Computed values

## NaCoPtO4 (space group Pmmn)
DFT-r2SCAN results
formation energy per atom: -1.2 eV per atom

## cubic Ti3HfN4 (space group Pm-3m)
DFT-r2SCAN results
modulus of rigidity: 190 GPa
E-modulus: 467 GPa

## orthorhombic In2Zn4As3I5 (space group Pmm2)
DFT-HSE06 results
computed lowest direct bandgap: 1.20 eV

## (210) monoclinic Nb2Ti surface (space group P2_1/m)
r2SCAN+rVV10 results
specific surface energy: 2.5 J/m2

## YTa2NbO6 (space group Cmcm)
DFT-PBEsol results
bulk modulus: 176 GPa

## tetragonal Zn2NdGe2 (space group I4/mmm)
DFT-r2SCAN results
volume per atom: 19 Å^3/atom

## tetragonal AlNaKRbH2F4 (space group P4_2/mmc)
r2SCAN+rVV10 results
formation energy per atom: -2.4 eV per atom

## cubic Cd3Mg (space group Pm-3m)
DFT-r2SCAN results
mass density: 7.07 g cm⁻³
decomposition energy (negative if stable): 5 meV atom⁻¹
cohesive energy of the solid: 1.28 eV per atom
Fermi-level density of states: 0.34 per eV per atom